## CdSSn$_{5}$Te$_{5}$ in No. 8
r2SCAN results
remark: doubtful: the cell and its end members may not have kept one structure
excess enthalpy over a mechanical mixture of C2/m CdSn$_{5}$Te$_{6}$ and C2/m CdSn$_{5}$S$_{6}$: 8.629 meV/atom

## CdS$_{5}$Sn$_{5}$Te in No. 8
r2SCAN results
remark: doubtful: the cell and its end members may not have kept one structure
excess enthalpy over a mechanical mixture of C2/m CdSn$_{5}$Te$_{6}$ and C2/m CdSn$_{5}$S$_{6}$: 1.485 meV/atom